Simulation summary

Ca2 Pt8 Si1 [Amm2] by DFT-r2SCAN → states at the Fermi level per eV per atom of its element (Ca 3d) 0.095, states at the Fermi level per eV per atom of its element (Pt 5d) 0.43, states at the Fermi level per eV per atom of its element (Si 3p) 0.25